Calculated properties

diamond (Fd-3m) with Sn on 0.781% of the C sites (1.4×10²¹ cm⁻³), periodic array of neutral dopants, at the undoped r2SCAN lattice, no spin-orbit coupling by TASK on r2SCAN geometries (remark: the same calculation in HSE06 missed its lab check) → computed E_g(doped) − E_g(undoped), taken between host-like band edges -0.391 eV
HCl/a-Al2O3 (coverage 5.4 nm⁻², clean starting surface), 1.11 nm^2 surface supercell by r2SCAN+rVV10 (remark: a rebuilt layer, which a real surface needn't reach; one patch of a glass that a learned potential made) → n_bb,broken per simulation cell 7
amorphous Ta2O5 with 4.7 OH per nm², N atom (in C6H18N3Zr; bonded to 2 C and Zr; accepting an H bond from O; one of 3 alike) of the adsorbed product of the step O-H* + Zr(NMe2)4 → O-Zr(NMe2)3* + HNMe2, coverage 0.79 per nm² by r2SCAN ΔSCF on r2SCAN+rVV10 geometries (remark: not checked against measurements; one small patch, and a learned potential made the glass; the surface is metastable, as it has a lower form; the product may have lower forms) → binding-energy shift of the N 1s photoelectron peak relative to the N site bonded to 2 C and Zr in the gas-phase TDMAZ precursor -0.28 eV, nitrogen 1s binding-energy shift due to initial-state effects, relative to N bonded to 2 C and Zr in an isolated TDMAZr molecule 0.64 eV, final-state effect in the N 1s core-level binding energy shift with respect to N coordinated to 2 C and Zr in gas-phase TDMAZ -0.92 eV
GaP, Ti substituting for Ga, net charge -1, total spin 1, approximate point group Td by r2SCAN on HSE06 geometries → total net spin on gallium atoms 0.23 electrons, total net spin on phosphorus atoms 0.25 electrons, total net spin on titanium atoms 1.52 electrons
gaseous NHCl, name: chlorohydridonitrogen by binary-encounter-Bethe (BEB) theory on G0W0 levels//ωB97X-D3(BJ) (remark: not checked against measurements) → total ionization cross section at an incident electron energy of 100 eV 5.41 Å², total ionization cross section at an incident electron energy of 200 eV 4.32 Å², total ionization cross section at an incident electron energy of 500 eV 2.53 Å², total ionization cross section at an incident electron energy of 1000 eV 1.53 Å²
hydroxylated α-cristobalite SiO2(101) (single silanols, 4.9 OH/nm²), Sb atom (in C8H23OSb2Si2; bonded to 2 Si and Sb) of the adsorbed product of the step O-Sb(OEt)2* + Sb(SiMe3)3 → O-Sb(OEt)(Sb(SiMe3)2)* + SiMe3(OEt) (earlier: Sb(OEt)3 binds at O-H and loses OEt as EtOH), at a coverage of 0.61/nm² by r2SCAN ΔSCF on r2SCAN+rVV10 geometries (remark: its lab check passed, but had no case like this; its calibration, in a metal, may not carry over; the product may have lower forms; less sure, as electrons probably drifted into a level that the hole pulls down) → binding energy E_b of the antimony 3d5/2 level with respect to the vacuum level of the surface without adsorbates (calibrated to one measured line) 533.41 eV
tetragonal MgF2, Bi substituting for Mg by r2SCAN with HSE06 band edges (remark: spin-orbit coupling matters here, and is left out; an unsure finite-size correction; the carriers may be the host's own; a charge may not be stable; the host's gap may be too narrow) → E(2+/+) - E_VBM 0.60 eV, E_CBM - E(2+/+) 8.86 eV
gaseous MoO2(NH2), name: amidodioxomolybdenum by binary-encounter-Bethe (BEB) theory on G0W0 levels//ωB97X-D3(BJ) (remark: not checked against measurements) → total ionization cross section at an incident electron energy of 70 eV 10.5 Å², total ionization cross section at an incident electron energy of 100 eV 10.6 Å², total ionization cross section at an incident electron energy of 200 eV 8.86 Å², total ionization cross section at an incident electron energy of 500 eV 5.44 Å², total ionization cross section at an incident electron energy of 1000 eV 3.36 Å²